DFT results

formula	symmetry	case	method	electron affinity (EA) [eV]
tetragonal Hg2SiS4(101)	I-42m, #121	slab thickness = 5.0 Å	HSE06	3.75